r²SCAN predicts that the (0 1 0) face of BaC$_{2}$ (space group C2/c, #15) (d$_{slab}$ = 9.4 Å) has a calculated direct band gap of 2.299 eV.
LDA gives the (0 1 0) face of ordered In$_{0.5}$Ga$_{1.5}$NAs (space group Cm, #8) (d$_{slab}$ = 7.2 Å) a valence band maximum below the vacuum level of 5.0 eV.
PBEsol gives the (1 1 0) face of MgLa$_{3}$Pt$_{2}$AuIn$_{2}$ (space group Amm2, #38) (d$_{slab}$ = 8.0 Å) a DOS within ~0.2 eV of E$_{F}$ of 0.754 states/eV per atom.
r2SCAN+SOC gives the (1 0 0) face of K$_{2}$LaReN$_{4}$ (space group I$\bar{4}$, #82) (d$_{slab}$ = 12.1 Å) (remark: doubtful: it includes the strain energy of another functional's geometry) a γ$_{surf}$ of 0.3 J/m².
N12 gives the (1 0 1) face of ordered Ta$_{0.2}$Nb$_{0.8}$Mn (space group P4/mmm, #123) (d$_{slab}$ = 5.9 Å) a DOS within ~0.2 eV of E$_{F}$ of 0.988 states/eV per atom.
r2SCAN+SOC predicts that the (1 1 0) face of Au$_{5}$Cu (space group P4/mmm, #123) (d$_{slab}$ = 4.0 Å) has a γ$_{surf}$ of 1.2 J/m².
r²SCAN predicts that a Co$_\text{Pt}$ center in Pt$_{3}$In$_{8}$Ga (space group Pm$\bar{3}$m, #221) (site fraction 1/6) has a ΔE$_{sub}$ of 2.2 eV.
r²SCAN predicts that a Cd$_\text{Cu}$ center in Cu$_{2}$MnGeS$_{4}$ (space group I$\bar{4}$2m, #121) (site fraction 1/8) has a unit-cell parameter a of 5.425 Å, a c lattice constant of 10.60 Å, an average distance from the dopant site to its 4 nearest neighbors of 2.506 Å and a change in average atomic volume of 2.627 %.
AM05 predicts that a neutral V$_\text{Hf}$ center in HfNbCSn (space group P$\bar{3}$m1, #164) (simulation box of 32 atoms) has a DOS within ~0.4 eV of E$_{F}$ of 0.388 states/eV per atom.
PBEsol gives a Ge$_\text{Sn}$ center in SnZnCrSe$_{4}$ (space group Imma, #74) (site fraction 1/4) a DOS within ~0.4 eV of E$_{F}$ of 0.277 states/eV per atom, a spin polarization near the Fermi level of 10.24 %, a net spin magnetisation per cell of 9.819 μB and a highest spin magnetic moment among all atomic sites of 2.609 μB.
OFR2 gives Sr$_{2}$Ag$_{2}$Ge (space group C2/c, #15) a calculated E$_{g}$ of 0.0 eV.
r²SCAN gives a neutral V$_\text{Ta}$ center in BiTaO$_{4}$ (space group Pnc2, #30) (simulation box of 24 atoms) a mean outward NN displacement Δr around the defect of 0.364 Å and a maximum host-atom displacement Δr$_{max}$ of 0.514 Å.